First-principles data

one-shot HSE06 on r2SCAN+rVV10 orbitals and geometries run on m-ZrO2 (001) slab in vacuum (P21/c, 6 cation layers), 2×1 cell, bare, doped with 2 Lu for Zr and 1 O vacancy per 54 Å² cell, dopants in the second cation layer (remark: not checked against measurements; includes a move of the O vacancy to the surface) finished: solution energy of Lu taking up bixbyite Lu2O3 and giving off monoclinic ZrO2 = 0.066 eV per Lu
r2SCAN+rVV10 run on perovskite SrZrO3 with 2 Y for Zr and 1 O vacancy in 8 formula units, lowest arrangement found, stress-free, space group Pm, pseudocubic axes a ≤ b ≤ c (remark: this method missed its lab check; the cell is polar, so this may be a frozen ferroelectric's response) finished: wavenumber of the soft transverse optical phonon polarised along a = 68 cm-1, soft-mode frequency (E ∥ b) = 216 cm-1, ω_soft (E ∥ c) = 68 cm-1, a-axis soft-mode contribution normalized to the a-axis ionic dielectric constant = 0.19, fractional soft-mode contribution to ε_ion along b = 0.26, soft-mode fraction of the ionic dielectric constant along c = 0.10